Simulation summary

With r2SCAN, intrinsic part, bands filled at 300 K, we obtain for Ta5Al3C (P63/mcm) a spin Hall conductivity (r2SCAN) of -1355 ħ/e S/cm and a SHC for spin along the spin-current direction (r2SCAN) of 406 ħ/e S/cm.
With r2SCAN+rVV10, we obtain for the (20-1) surface of Ta6Nb5 (C2/m) a specific surface energy of 2.85 J/m2.